Simulation summary

When the gas-phase reaction BPhCl2 → BCl2 + Ph is calculated with PBE0-D3(BJ) (remark: not checked against measurements), the ΔH_diss(298 K) of the bond is 485.4 kJ/mol and the ΔS of reaction at T = 298 K and p = 1 bar is 189 J/(mol K).
We ran rev-vdW-DF2 on SiI4 adsorption on Ni-terminated δ-Ni2Si(100), axes ordered b < a < c (remark: this method missed its lab check; some starts fell apart, so it may be short-lived) and found that its adsorption energy (negative values indicate binding) is -2.00 eV and its formation energy relative to HI(g), SiH4(g) and H2(g) is -4.66 eV.